DFT results

interstitial F at the Σ5 (310)[001] symmetric tilt grain boundary in RuAl with the CsCl structure, one solute atom per 0.84 nm² | RPBE (remark: not checked against measurements) | E_seg at the most stable site, relative to a bulk RuAl interstitial site (negative = bound): -2.63 eV
reaction PtOBr(g) + e⁻ → PtO⁺(g) + Br(g) + 2e⁻ | B2GP-PLYP-D3(BJ)//ωB97X-D3(BJ) (remark: not checked against measurements; a ground state's spin is unsure) | thermodynamic threshold (T = 0 K): 12.73 eV